Q: What does DFT-PBE give for NaNbS₂ (P6₃/mmc) ((0001)-plane biaxial strain: -2.25%, cell clamped out of plane) (remark: without LO-TO splitting)?
A: The highest Γ-point phonon frequency is 424 1/cm.

Task: estimate the PET-MAD-S 1.6 (machine-learned potential) result for TiNbAlC (P6̄m2) (remark: without LO-TO splitting).
Answer: highest Γ-point phonon frequency 651 1/cm

Q: What does DFT-PBE give for TiSi (Cmmm) (remark: without LO-TO splitting)?
A: The highest Γ-point phonon frequency is 354 1/cm.

Q: What does MACE-MPA-0 (machine-learned potential) give for VWN₂ (Imm2) ([001] axis strained by +2.4%, remaining dimensions unchanged)?
A: The E_strained − E_unstrained is 8.996 meV atom⁻¹ and the longitudinal stress in uniaxial tension (+) or compression (−) is 12.19 GPa.

Q: What does DFT-PBEsol give for a two-dimensional crystal of AsNbS₄?
A: The enthalpy of formation is -0.43 eV/atom.

Task: estimate the DFT-r2SCAN result for CrNbO₄ (Cmmm) (collinear AFM, moments changing sign from one (001) plane to the next).
Answer: largest single-site spin moment (m_max) 2.397 Bohr magnetons

Task: estimate the HSE06@PBE result for ordered Si₀.₅Ge₀.₅O₂ (P2₁/c) (+2.25% biaxial strain parallel to (001)).
Answer: calculated electronic band gap 4.75 eV

Task: estimate the SevenNet-l3i5 (machine-learned potential) result for Ti₂CN (R3̄m).
Answer: cell volume per atom 9.9 Å3/atom

Task: estimate the SevenNet-0 (machine-learned potential) result for Ta₂Nb₄C₃ (Cm).
Answer: lowest zone-centre optic mode frequency (negative when imaginary) 94.88 1/cm

Task: estimate the MS2 result for Sc₂Ge₂Te₅ (P3̄m1) (remark: doubtful: it includes the strain energy of another functional's geometry).
Answer: enthalpy of formation -0.71 eV/atom

Q: What does DFT-PBE give for Zr9Cr4Fe (P63/mmc)?
A: The cell volume per atom is 18.8 Å3/atom.

Task: estimate the PBE+D3 result for InTe-II (4.5 GPa).
Answer: DOS near EF (about ±0.2 eV) 0.426 states/eV per atom

Q: What does DFT (LDA) give for ordered Al₀.₇₅In₀.₂₅N (Pm3̄m) (3 GPa)?
A: The cell volume per atom is 9.3 Å3/atom.

Task: estimate the DFT-HSE06 result for LaFe2BiO6 (R32).
Answer: largest single-site spin moment (m_max) 4.245 Bohr magnetons

Q: What does SevenNet-l3i5 (machine-learned potential) give for Hf3W3Zr2C4 (P3m1) (remark: without LO-TO splitting)?
A: The highest Γ-point phonon frequency is 617 1/cm.

Task: estimate the rev-vdW-DF2 result for NiSb₂ (Pnnm) (+1.6% biaxial strain parallel to (010)) (remark: without LO-TO splitting).
Answer: highest Γ-point phonon frequency 225 1/cm